Calculated properties

| Crystal | Symmetry | Case | Method | Remark | Result |
|---|---|---|---|---|---|
| PdCu | Pm-3m | mode I cleavage on (100), interlayer spacing 1.49 Å at the cut, Cu termination on one face and Pd on the other | DFT (r2SCAN) | - | traction (at a rigid opening of 1.05 Å) 20.0 GPa; traction (at a rigid opening of 1.4 Å) 15.0 GPa; traction (at a rigid opening of 1.9 Å) 8.79 GPa; traction (at a rigid opening of 2.6 Å) 3.62 GPa; traction (at a rigid opening of 3.6 Å) 0.74 GPa |
| Ru | P63/mmc | decohesion at a (0001) layer of indium atoms substituting for ruthenium, In areal density 3.95 nm⁻², i.e. 1 per 4 in-plane primitive cells, uncharged cell, interlayer spacing 2.13 Å at the cut | DFT (r2SCAN) | r2SCAN probably overstates the clean faces' magnetism | traction (at a rigid opening of 2.2 Å) 6.00 GPa |
| Cu | Fm-3m | cleavage through a sheet of Mn on Cu sites in the (100) plane, 3.92 Mn per nm² or 1 per 4 primitive cells of the plane, neutral cell, cut between atomic planes 1.79 Å apart | DFT (r2SCAN) | - | traction (at a rigid opening of 0.25 Å) 17.2 GPa; traction (at a rigid opening of 0.45 Å) 22.2 GPa; traction (at a rigid opening of 0.58 Å) 23.0 GPa; traction (at a rigid opening of 0.65 Å) 22.8 GPa; traction (at a rigid opening of 0.9 Å) 20.4 GPa; traction (at a rigid opening of 1.4 Å) 12.7 GPa |
| AuCu3 | Pm-3m | mode I cleavage on (100), AuCu₃-type structure, d = 1.87 Å at the cleavage plane, terminations Cu and Cu–Au | DFT (r2SCAN) | - | traction (at a rigid opening of 1.05 Å) 16.0 GPa; traction (at a rigid opening of 1.4 Å) 11.1 GPa; traction (at a rigid opening of 1.9 Å) 6.16 GPa; traction (at a rigid opening of 2.6 Å) 2.42 GPa; traction (at a rigid opening of 3.6 Å) 0.54 GPa |
| AlN | P63mc | mode I cleavage on (10-14), wurtzite phase, 0.38 Å gap between the atomic planes at the cut, both surfaces ending in Al | DFT (r2SCAN) | - | traction (at a rigid opening of 0.15 Å) 27.3 GPa; traction (at a rigid opening of 0.3 Å) 42.9 GPa; traction (at a rigid opening of 0.45 Å) 50.6 GPa; traction (at a rigid opening of 0.6 Å) 53.1 GPa; traction (at a rigid opening of 0.8 Å) 51.3 GPa; traction (at a rigid opening of 1.05 Å) 44.6 GPa |